According to HSE03, a (11-20) slab of 4H hexagonal Ag (7.2-Å-thick slab) (remark: doubtful: it includes the strain energy of another functional's geometry) has a γ_surf of 0.86 J/m². Measurements on Ag (Fm-3m) find a mean surface energy of 1.14 J/m².

According to optB88-vdW, TiNiCo2Al10 [I4/mmm] (remark: doubtful: it includes the strain energy of another functional's geometry) has a mixing energy relative to TiCoAl5 and NiCoAl5 in the P4/mmm structure of 21.42 meV atom⁻¹.

According to DFT (LDA), Se substituting for O in RuO2 [Pa-3] (1 in 32) has a DOS within ~0.4 eV of EF of 0.589 states/eV per atom.

At the DFT-HSE06 level, As_Sb in monoclinic Ca2MnSbO6 [C2/m, #12] (1 in every 4 substituted) (remark: not the ground state) shows a computed widest band gap in the vicinity of the Fermi level of 2.411 eV, a computed energy gap between occupied and unoccupied states of 2.411 eV, a M_tot per cell of 16 Bohr magnetons and a largest on-site spin moment of 3.474 Bohr magnetons.